{"formula": "GdNiBC", "sg": "P4/nmm", "xc": "DFT-r2SCAN", "unscreened plasma energy of the conduction electrons [eV]": 3.24, "unscreened plasma energy (minimum over polarisation directions) [eV]": 2.89, "first (lowest) plasmon energy [eV]": 15.72, "solar absorptance of an opaque sample [%]": 51, "fraction of daylight transmitted by a 10-nm-thick film [%]": 27, "spectral width of the hyperbolic regime [eV]": 0.00}
{"formula": "Al2 In1 La8", "sg": "Immm, #71", "xc": "DFT-r2SCAN", "unscreened plasma energy of the conduction electrons [eV]": 2.35, "unscreened plasma energy (minimum over polarisation directions) [eV]": 2.30, "first (lowest) plasmon energy [eV]": 11.07, "negative of the ratio of the real to the imaginary part of the permittivity at 633 nm": 0.42, "solar absorptance of an opaque sample [%]": 34, "fraction of daylight transmitted by a 10-nm-thick film [%]": 20}